DFT results

| Formula | Symmetry | System | Functional | Remark | ²⁹Si Fermi contact term [MHz] | A_dip(²⁹Si) (A∥ = A_iso + 2A_dip) [MHz] |
|---|---|---|---|---|---|---|
| β-Si3N4 | P63/m | magnesium dopant on a silicon site (Mg_Si), charge 0, spin 1, about Cs symmetry, nucleus: Si with 4 N at 1.72 to 1.74 Å, 1.74 Å from the atom with the most spin | r²SCAN on HSE06 geometries | the isotropic part lacks core polarization | 14.3 | -0.12 |
| Si-I | - | zinc–tin complex (Zn_Si–Sn_Si), charge -1, spin 1/2, about C3v symmetry, nucleus: Si with 4 Si at 2.35 to 2.36 Å, 5.99 Å from the atom with the most spin, mean of 3 alike | r²SCAN on HSE06 geometries | the isotropic part lacks core polarization | -9.63 | -1.75 |